| crystal | symmetry | system | theory | average surface energy of the two slab faces [J/m2] | isotropic part of the mean tensile surface stress [N/m] |
|---|---|---|---|---|---|
| Ba3SrTa2O9 | P-3m1 | (01-11) surface, ending in BaO over Ba and, on the other side, ending in Ba over O | DFT (r2SCAN) | 0.90 | 0.3 |